Calculated properties

[hybrid DFT (HSE06)] AlNbO4 (I-4m2): calculated VBM–CBM gap = 3.19 eV
[LAK] OPScZn (P4/nmm, #129): calculated VBM–CBM gap = 1.31 eV
[hybrid DFT (HSE06)] AlGa3P3Sb (Pm, #6), constrained to the Ga3AlSbAs3 lattice: calculated VBM–CBM gap = 0.80 eV
[hybrid DFT (HSE06)] Cs2H4Pd (P42/mnm, #136), uniaxial strain ε = +3.6% along [001]: calculated VBM–CBM gap = 4.13 eV
[hybrid DFT (HSE06)] Br4Cl2InRbSn (C2, #5), (001)-plane biaxial strain: -2.4%: calculated VBM–CBM gap = 3.02 eV
[OFR2] Ir3Nb (P63/mmc, #194): calculated VBM–CBM gap = 0.00 eV
[hybrid DFT (HSE06)] Ga5Hf3 (Pmmm, #47): calculated VBM–CBM gap = 0.00 eV
[CAM-B3LYP] Cu3N (Pm-3m), -1.5% uniaxial strain along [111]: calculated VBM–CBM gap = 3.58 eV; vs experiment: unstrained Cu3N (Pm-3m): band gap 1.75 eV
[DFT (r2SCAN)] Ti4WZn3 (P4/mmm, #123): calculated VBM–CBM gap = 0.00 eV
[HISS+SOC] GePbSn (P3m1, #156): calculated VBM–CBM gap = 0.00 eV
[hybrid DFT (HSE06)] Al2GaInN4 (P-42m, #111), biaxially strained by +2% in the (001) plane, cell otherwise fixed: calculated VBM–CBM gap = 2.89 eV
[DSH] O9Si4Sn (C2, #5): calculated VBM–CBM gap = 5.80 eV
[B1WC] B2CdGeO6 (R-3, #148), constrained to the MgB2GeO6 lattice: calculated VBM–CBM gap = 6.14 eV
[hybrid DFT (HSE06)] BiHgP (R3m, #160): calculated VBM–CBM gap = 0.00 eV
[hybrid DFT (HSE06)] O2Si (C2221, #20), uniaxial strain ε = +4.5% along [001] (remark: doubtful: the cell's symmetry or starting geometry may have kept it from a lower structure): calculated VBM–CBM gap = 7.34 eV; vs experiment: unstrained O2Si (amorphous, fused silica): band gap 9.0 eV (298 K)
[N12-SX] Ir4SrY (F-43m, #216): calculated VBM–CBM gap = 0.00 eV
[DFT (PBEsol)] CoPdRh2 (I-4m2, #119): calculated VBM–CBM gap = 0.00 eV
[HISS] NbRu6Si4W (I4/mmm, #139), uniaxial [001] strain of +1%, laterally clamped: calculated VBM–CBM gap = 0.00 eV
[DD-r2SCANH] HgMgSe2 (P21/m, #11): calculated VBM–CBM gap = 1.55 eV
[hybrid DFT (HSE06)] La2PdSi3 (Pmm2, #25), (001)-plane biaxial strain: +3%: calculated VBM–CBM gap = 0.00 eV
[hybrid DFT (HSE06)] GeNi (Pm-3m, #221): calculated VBM–CBM gap = 0.00 eV
[hybrid DFT (HSE06)] Ir2PdGa (P4/mmm), on the lattice of Ir2NiGa: calculated VBM–CBM gap = 0.00 eV
[B3PW91] ScInY2N4 (C2/m): calculated VBM–CBM gap = 2.33 eV
[DSH] CsKTe (P4/nmm, #129): calculated VBM–CBM gap = 3.63 eV